Formula; System; Method; Remark; Result
B impurity in the bcc-Mo Σ3(110) twist GB; solute concentration at the boundary of 1 atom/0.84 nm²; r2SCAN; this method missed its lab check; segregation energy at the most stable site, relative to an interstitial site in bulk Mo (negative = favorable segregation) -1.27 eV
H-segregated Mo(110)/TiN(001) coincidence interface; one solute atom per 0.84 nm², with TiN strained -1.9% and -4.1% to fit a 12:10 surface-cell match at 26.2° rotation; PBEsol; "not checked against measurements; an idealized interface, with no sites tried inside the TiN"; segregation energy at the most stable site, relative to an interstitial site in bulk Mo (negative = favorable segregation) -1.01 eV
N at the coincidence interface of Mo(110) with bcc Ta(110); one solute atom per 0.63 nm², matched at 9:8 surface cells, rotated by 19.5°, Ta strained by 1.1% and 1.1%; RPBE; "not checked against measurements; an idealized interface, with no sites tried inside the Ta; an atom of the conductor has entered the other material"; segregation energy at the most stable site, relative to an interstitial site in bulk Mo (negative = favorable segregation) -1.91 eV
hydrogen at the coincidence-lattice interface of molybdenum (110) with the (0001) face of β-phase Si₃N₄; one solute atom per 1.05 nm², with Si₃N₄ strained 3.6% and 1.5% to fit a 15:2 surface-cell match at 19.5° rotation; PBEsol; "not checked against measurements; an idealized interface, with no sites tried inside the Si3N4"; segregation energy at the most stable site, relative to an interstitial site in bulk Mo (negative = favorable segregation) -1.02 eV
C segregant at the Ta-terminated Mo(110)/WC-type TaN(0001) coincidence interface; most stable interstitial configuration, interfacial area of 1.05 nm² per solute, 15:14 surface-cell matching, rotated 0.4°, strains of 1.4% and -0.7% applied to TaN; r2SCAN; "not checked against measurements; an idealized interface, with no sites tried inside the TaN"; E_seg relative to an interstitial site in bulk Mo (negative if bound) -2.22 eV